Computed values

VAu3 (Pm-3m); hybrid DFT (HSE06); magnetic moment per atom 0.81 Bohr magnetons per atom
CrIrGa2 (Fm-3m, cubic), (110) facet, 6.4 Å film; DFT-LDA; magnetic moment per atom 0.84 Bohr magnetons per atom
fcc cobalt, (111) facet, 4.0 Å film; hybrid DFT (HSE06) (remark: doubtful); magnetic moment per atom 2.00 Bohr magnetons per atom
NiNbGe2 (P4/nmm, tetragonal), (101) facet, 10.1 Å film; HSE12s; magnetic moment per atom 0.36 Bohr magnetons per atom
CsMnInCl6 (P312, trigonal); hybrid DFT (HSE06); magnetic moment per atom 0.56 Bohr magnetons per atom
Ca2RhF8 (C2/m, monoclinic), (100) facet, 9.0 Å film; DFT-LDA (remark: doubtful: the smearing may have much effect on the result); magnetic moment per atom 0.09 Bohr magnetons per atom
Co2Fe (I4/mcm, tetragonal), (101) facet, 8.6 Å film; DFT (PBEsol); magnetic moment per atom 2.02 Bohr magnetons per atom
K2MnHgCl6 (P-1, triclinic), (110) facet, 14.4 Å film; DFT (r2SCAN) (remark: not the ground state); magnetic moment per atom 0.50 Bohr magnetons per atom
Fe4CoSi (P4/mmm), (101) surface, 10.6 Å film; N12; magnetic moment per atom 1.77 Bohr magnetons per atom
ScTa4Fe5 (P4/mmm, tetragonal); rev-vdW-DF2; magnetic moment per atom 0.28 Bohr magnetons per atom
MgCo3Al2 (P4/mmm, tetragonal), (110) facet, 6.1 Å film; DFT-LDA; magnetic moment per atom 0.21 Bohr magnetons per atom
Fe3Ga2 (R-3m), (11-20) surface, 4.0 Å film; DFT (r2SCAN); magnetic moment per atom 1.61 Bohr magnetons per atom
UHg2 (P6/mmm), (10-11) surface, 9.8 Å film; DFT (r2SCAN); magnetic moment per atom 0.83 Bohr magnetons per atom
MnPt2Ni9 (P-3m1), (0001) surface, 6.2 Å film; DFT (r2SCAN); magnetic moment per atom 1.04 Bohr magnetons per atom
MgFe3O4 (Pm-3m, cubic); LAK; magnetic moment per atom 1.50 Bohr magnetons per atom
Mn2Au3Al (P4mm, tetragonal), (110) facet, 9.5 Å film; MS-PBEl; magnetic moment per atom 1.46 Bohr magnetons per atom
CoAl3 (P63/mmc), (0001) surface, 3.7 Å film; r2SCAN+SOC; magnetic moment per atom 0.16 Bohr magnetons per atom
CoC4N2H4Cl2 (Cmmm, orthorhombic), 2D sheet, 2 layers; HISS; magnetic moment per atom 0.23 Bohr magnetons per atom
monoclinic wolframite-type copper tungstate (P2/c, monoclinic), (001) facet, 5.0 Å film; AM05 (remark: not the ground state; doubtful: the smearing may have much effect on the result); magnetic moment per atom 0.00 Bohr magnetons per atom
MnAu2Ag6 (C2/m, monoclinic); DFT (r2SCAN); magnetic moment per atom 0.49 Bohr magnetons per atom
Ta3MnRu2, (110)-oriented film, about 9 Å thick, with V for the outermost Mn; DFT (PBEsol); magnetic moment per atom 0.06 Bohr magnetons per atom
Rb2RhF6 (P-3m1, trigonal), (11-20) facet, 5.9 Å film; hybrid DFT (HSE06); magnetic moment per atom 0.11 Bohr magnetons per atom
CrRh3 (Pm-3m, cubic), (311) facet, 5.6 Å film; DFT (r2SCAN) (remark: doubtful); magnetic moment per atom 0.42 Bohr magnetons per atom
Fe2Pt2Ni3 (C2/m), (100) surface, 8.1 Å film; DFT (PBEsol); magnetic moment per atom 1.23 Bohr magnetons per atom
chromium sulfide chloride (CrSCl) (Pmmn, orthorhombic); r2SCAN+rVV10; magnetic moment per atom 1.00 Bohr magnetons per atom
BaFe2H6, (10-11)-oriented film, about 9 Å thick (on the ordered crystal's own axes), with Cl for the outermost H; optPBE-vdW (remark: doubtful: the cells may differ in a second way, such as a distortion that only some of them made, so their differences needn't come from the stated change); magnetic moment per atom 0.54 Bohr magnetons per atom
Ti3Cu4Al2 (P-3m1, trigonal); hybrid DFT (HSE06); magnetic moment per atom 0.21 Bohr magnetons per atom
U2Ir2In (P4/mbm, tetragonal); hybrid DFT (HSE06); magnetic moment per atom 0.82 Bohr magnetons per atom
MnFe3PtPd (Pmm2, orthorhombic), (110) facet, 6.4 Å film; DFT (r2SCAN); magnetic moment per atom 2.35 Bohr magnetons per atom
uranium arsenide (UAs) (Pm-3m, cubic), (110) facet, 12.2 Å film; DFT (PBEsol); magnetic moment per atom 1.34 Bohr magnetons per atom
CaMnFeGe2 (I-4m2, tetragonal), (100) facet, 5.8 Å film; hybrid DFT (HSE06); magnetic moment per atom 1.15 Bohr magnetons per atom
Li2UBr6 (P-31c, trigonal); r2SCAN+D3(BJ) (remark: not the ground state); magnetic moment per atom 0.22 Bohr magnetons per atom